DFT results

compound & space group & method & result \\
\hline
HfAu4 & I4/m & DFT (r2SCAN) & volumetric mass density 18.08 g/cm^3; signed distance to the hull of all other phases (positive above) 11 meV/atom; cohesive energy per atom 4.42 eV per atom; electronic density of states at the Fermi level N(E_F) 0.25 per eV per atom \\
Sn₂SiF₈ & C2, no. 5 & rev-vdW-DF2 & volumetric mass density 4.43 g/cm^3 \\
Ti3N2H & P-3m1 & DFT (r2SCAN) & volumetric mass density 5.10 g/cm^3; cohesive energy per atom 5.80 eV per atom; electronic density of states at the Fermi level N(E_F) 0.61 per eV per atom \\
BaPtH3 & I4/mcm & DFT (PBEsol) & volumetric mass density 8.70 g/cm^3; electronic density of states at the Fermi level N(E_F) 0.13 per eV per atom \\
ReBeB4 & P-6m2 & DFT (r2SCAN) & volumetric mass density 8.25 g/cm^3; cohesive energy per atom 6.17 eV per atom; electronic density of states at the Fermi level N(E_F) 0.189 per eV per atom \\
RhTe₃ & Pmma, no. 51 & r²SCAN+D4 & volumetric mass density 7.36 g/cm^3; electronic density of states at the Fermi level N(E_F) 0.333 per eV per atom \\
NbOBr2 & P2 & r²SCAN+D4 & volumetric mass density 4.46 g/cm^3 \\
Sn2(BF4)F3 & C2/c & DFT (r2SCAN) & volumetric mass density 3.97 g/cm^3; signed distance to the hull of all other phases (positive above) -10 meV/atom; cohesive energy per atom 4.59 eV per atom \\